| Formula | Case | Functional | Remark | C_Q (e²qQ/h) of ⁶⁷Zn [MHz] |
|---|---|---|---|---|
| a-InGaZnO4 obtained at a quenching rate of 3 K ps⁻¹ | Zn atom (bonded to 4 O; 3.95 Å from the defect) at an O vacancy (charge 0; the missing O was bonded to 1 In, 1 Ga and 1 Zn; nearest metals Ga at 1.5 Å, Zn at 1.8 Å, In at 1.8 Å, In at 3.4 Å and Zn at 3.4 Å) | HSE06 on r2SCAN geometries | such values missed their lab check; a learned potential made the glass | -21.7 |
| a-InZnO (In:Zn = 1:3) | Zn atom (bonded to 4 O; to 3 O without the defect; 3.89 Å from the defect) at an O vacancy holding two H (charge +2; as one H on metal and a hydroxyl; the missing O was bonded to 2 In and 2 Zn; nearest metals Zn at 1.8 Å, Zn at 2.3 Å, In at 2.5 Å, In at 2.6 Å and Zn at 2.8 Å) | HSE06 on r2SCAN geometries | such values missed their lab check; a learned potential made the glass | 47.3 |
| In-Ga-Zn oxide (amorphous, 3:1:2 metal atomic ratio) | Zn atom (bonded to 4 O; 2.73 Å from the defect) at interstitial H (charge +1; as a hydroxyl; nearest metals Ga at 2.4 Å, In at 2.6 Å, In at 2.6 Å, Zn at 2.7 Å and In at 2.8 Å) | LAK on r2SCAN geometries | such values missed their lab check; a learned potential made the glass | 21.3 |
| amorphous In-Ga-Zn oxide (In:Ga:Zn = 1:1:2) | Zn atom (bonded to 5 O; 3.51 Å from the defect) at an O vacancy holding two H (charge +2; as one H on metal and a hydroxyl; the missing O was bonded to 2 In and 2 Zn; nearest metals Zn at 1.8 Å, In at 2.1 Å, In at 2.4 Å, Zn at 3.0 Å and Ga at 3.4 Å) | HSE06 on r2SCAN geometries | such values missed their lab check; a learned potential made the glass | 14.2 |
| In-Ga-Zn oxide (amorphous, 1:3:2 metal atomic ratio) | Zn atom (bonded to 4 O at 1.89 to 2.06 Å), defect-free, quenched sample 2 | r2SCAN with semicore states | such values missed their lab check; a learned potential made the glass | -20.5 |